With vdW-DF3-opt2, we obtain for Hf4PdGa [I422] a V/N of 19.2 Å³/atom. With MACE-MPA-0 (machine-learned potential), we obtain for Ge3 Si7 [I4̄m2] a bulk modulus B0 of 82 GPa. Calculations on Br3 Cl2 In4 Tl1 [C2/m] with r2SCAN yield an average bond length from Tl to its 6 closest atoms of 3.258 Å and an average bond length from In to its 6 closest atoms of 3.273 Å. With BEEF-vdW, we obtain for Nb1 Pt3 [Pm3̄m] (biaxial ε∥ = +1%, (001) plane) a mean density of states in a window of roughly ±0.2 eV centred on EF of 1.462 states/eV per atom, an avg. Fermi velocity vF of 2.211 10⁵ m/s, a ΔE vs. the undeformed cell of 2.682 meV/atom and a mean in-plane stress (negative in compression) of 2.624 GPa. Calculations on Ru1 V4 W1 [P4/mmm] with r2SCAN yield a formation energy from the elements of -0.25 eV per atom. With TASK, we obtain for Ba2SSe [R3m] a theoretical band gap Eg of 3.55 eV. Calculations on Fe1 Nb1 Pt2 [P4/mmm] (at the lattice parameters of NbZnPt₂) with HSE06 yield a magnetic moment of 0.49 μB/atom. With HSE06, we obtain for TaZnAl2 [I-4m2] a Debye characteristic temperature from elastic data of 446.7 K. Calculations on Fe1 H6 Mg2 [Fm3̄m] (P = 20 GPa) with vdW-DF yield a theoretical band gap Eg of 2.19 eV. Calculations on Mg1 Se3 Te1 Zn3 [Amm2] (biaxial ε∥ = -3%, (001) plane) with r2SCAN yield a lowest zone-centre optic mode frequency (negative when imaginary) of 45.74 1/cm, an average electronic part of the relative permittivity of 6.172 and a n∞ (orientational average) of 2.484. With PET-OMat-S (machine-learned potential), we obtain for Ag1 Pt2 Ti1 [I4/mmm] (remark: without LO-TO splitting) a highest-frequency Γ mode without LO–TO splitting of 224 1/cm. Calculations on Cl5 Ga1 H2 [P1] with rVV10 yield a V/N of 22.5 Å³/atom. With r2SCAN+D3(BJ), we obtain for Bi1 Nb1 O4 [C2/c] a formation energy from the elements of -2.31 eV per atom. Calculations on F14 Nb1 Sr2 Ta1 [Pm] with PET-OMAD-S+D3(BJ) (machine-learned potential) yield a V/N of 12.8 Å³/atom. Calculations on K2 Nb1 O6 Ta1 [Imm2] with r2SCAN+D3(BJ) yield a V/N of 12.7 Å³/atom. With r2SCAN, we obtain for Ti2ZnGe3 [Amm2] (+2% biaxial strain in the (100) plane) a V/N of 16.1 Å³/atom.